* AbC AcB-stacked antiparallel bilayer CaI$_2$, stacking notation starts at the bottom, capitals mark anions: rev-vdW-DF2 with spin-orbit coupling (remark: not checked against measurements) electrostatic potential offset Δφ of the upper layer relative to the lower (averaged over atomic positions) -6.6 mV